Be5Hg3S7Se (space group P3m1), under biaxial strain of +0.8% in the (10-10) plane | CAM-B3LYP | computed E_g 3.99 eV
HfGeO4 (space group I41/a), -1.2% biaxial strain in the (110) plane | optB88-vdW | computed E_g 4.35 eV
barium lead oxide (BaPb3O4) (space group P-62c) | HSE06 hybrid DFT | computed E_g 2.92 eV
aluminum gallium nitride (AlGa3N4) (space group Amm2) | TPSSh | computed E_g 3.06 eV; vs measured: Al0.25Ga0.75N (alloy, amorphous): optical gap 4.1 eV (film, from transmission cutoff near 300 nm, UV-visible transmission)
beta-Al2O5Ti (space group Cmcm) | TASK | computed E_g 3.84 eV
CrIn intermetallic (space group Fd-3m) | DFT-LDA | computed E_g 0.00 eV
AsB4NP2 (space group P3m1), under 10 GPa | r2SCAN meta-GGA (remark: doubtful: the gap is so narrow that the bands may be crossed or inverted) | computed E_g 0.05 eV
MgCdZn2Se4 (space group I-42m) | r2SCAN meta-GGA | computed E_g 1.92 eV
CrZn3 intermetallic (space group I4/mmm), ferromagnetic (110) sheets with alternating magnetization | HSE06 hybrid DFT | computed E_g 0.00 eV
C5H5NSe3 (space group P-1) | HISS | computed E_g 1.59 eV
CdMgSeTe (space group R3m), under biaxial strain of -2% in the (10-10) plane | GW (G0W0 from r2SCAN) | computed E_g 2.15 eV
LuHI2 (space group P63/mmc) | HSE06+D3(BJ) | computed E_g 3.66 eV
Cu5Pt7 intermetallic (space group P3m1) | DFT-LDA | computed E_g 0.00 eV
tin platinum sulfide (SnPtS4) (space group P-4m2), +2% uniaxial deformation along [001] | r2SCANh | computed E_g 2.24 eV
BiCuGeSe (space group R3m) | revTPSS | computed E_g 0.00 eV
copper niobium oxide (CuNbO3) (space group P21/c), under biaxial strain of -2% in the (001) plane | WC | computed E_g 0.62 eV; vs measured: unstrained CuNbO3 (monoclinic, C2/m): band gap 2.0 eV
Rh2ZnAuBi8 intermetallic (space group I4/mmm) | HSE06 hybrid DFT | computed E_g 0.00 eV
HfS2SnTe2 (space group P-3m1), (0001) biaxial strain, ε_∥ = +2%, ε_⊥ = 0 | HSE06+D3(BJ) | computed E_g 0.00 eV
InSc2Al4N7 (space group R3m) | GW (G0W0 from HSE06) | computed E_g 3.02 eV
C16H11IO (space group P1) | HSE06+D3(BJ) | computed E_g 2.92 eV
Zr2TiCo3Cu6 intermetallic (space group Fmmm), under biaxial strain of -0.8% in the (001) plane | HISS | computed E_g 0.00 eV
TaPt4Se10 (space group C2/m) | DFT-LDA | computed E_g 0.00 eV
PtTe2O8 (space group C2/m) | RS-DDH | computed E_g 3.11 eV
Ca2SiTe4 (space group Imma), Imma ordered phase, 46% dissimilar pairs | HSE06 hybrid DFT | computed E_g 0.00 eV